Formula	Space group	System	Theory	Remark	Result
(10-10) Tb5NiPb3 surface	P63/mcm	non-spin-polarized	r²SCAN	-	γ_surf 1.00 J/m2
(1 2 1) Ca2Ni3Si5 surface	Ibam	non-spin-polarized	r²SCAN	-	vacuum work function 3.00 eV
Tm3N2	R-3m	-	r²SCAN+D4	-	E_form -1.70 eV atom⁻¹
(10-11) Cu17Sn2 surface	R-3m	-	r²SCAN	-	γ_surf 1.18 J/m2
Sc4Pd3In	Im-3m	-	r²SCAN	-	bulk modulus B 107 GPa
NaLaTe2O8	I-4	-	HSE06	-	computed energy gap 4.45 eV
U2Ir3Ga	P63/mmc	-	r²SCAN	-	computed energy gap 0.00 eV
(0 1 0) Tb(SO3)Cl surface	Pnma	-	band alignment in G0W0 (on r²SCAN's bands)	4f levels left out	G₀W₀ ionization energy (IE) of the lowest-energy facet 9.03 eV; G0W0 electron affinity of the most stable surface 1.10 eV